We ran PET-OMat-S (machine-learned potential) on tetragonal CsLiSe₂Zn (I-4m2, no. 119) and found that its bulk modulus B_0 is 23 GPa. We ran GFN1-xTB (tight binding) on tetragonal Ag₄Br₅Na (I4/mmm, no. 139) and found that its bulk modulus B_0 is 48 GPa. When luzonite AsCu₃S₄ is calculated with PET-OMAD-S (machine-learned potential), the bulk modulus B_0 is 82 GPa. We ran r²SCAN on GaAl2As3 (C2221) and found that its bulk modulus B_0 is 75 GPa.